With r²SCAN molecular dynamics, we obtain for the recoil ejection of GeF from the surface of bare buckled-dimer Ge(100)-p(2×2) + F (6.3 nm⁻²) (single trajectory, recoil energy 6.209 eV, whole GeF group kicked along the outward surface normal, 3 Ge–Ge bonds to the surface, group's Ge atom 1.64 Å below the topmost atom, 1.28 nm² cell, 0 K) a magnetic moment within the GeF's atomic spheres (at 15.37 fs) of 0.00 μB, a magnetic moment within the GeF's atomic spheres (at 31.95 fs) of 0.00 μB, a magnetic moment within the GeF's atomic spheres (at 50.79 fs) of 0.00 μB, a magnetic moment within the GeF's atomic spheres (at 73.67 fs) of 0.04 μB, a magnetic moment within the GeF's atomic spheres (at 96.55 fs) of 0.00 μB and a magnetic moment within the GeF's atomic spheres (at 122.71 fs) of 0.00 μB.